Computed values

When the dissociation of adsorbed CH3CCHCCH2 into adsorbed CH3CCHCCH and H on the Ni/Si-terminated NiSi(111) surface is calculated with optB88-vdW//rev-vdW-DF2 (remark: the same calculation in rev-vdW-DF2 missed its lab check), the transition-state energy relative to the adsorbed reactant is 0.99 eV.

We ran hybrid DFT (HSE06) on O vacancy decorated with 2 H atoms near the amorphous Al2O3/amorphous InGaZnO4 interface (in the amorphous InGaZnO4, 1.6 Å away from interface 2) (remark: one site in one model; the passivant doesn't stay bonded at the defect) and found that its net magnetic moment (spin only) in charge state +1 is 1 μB and its Hirshfeld spin population of the most spin-polarized atom, Zn, charge state +1 is 0.32 μB.